Calculated properties

rhombohedral aluminium fluoride, substitutional Rh impurity at the Al site
functional: DD-RSH-CAM
remark: this charge state isn't settled
Rh–F nearest-neighbour bond length for charge 0: 1.92 Å
displacement of Rh from the lattice site in charge state 0: 0.00 Å
Rh–F nearest-neighbour bond length for charge -1: 1.99 Å
displacement of Rh from the lattice site in charge state -1: 0.00 Å
Rh–F nearest-neighbour bond length for charge -2: 2.19 Å
displacement of Rh from the lattice site in charge state -2: 0.00 Å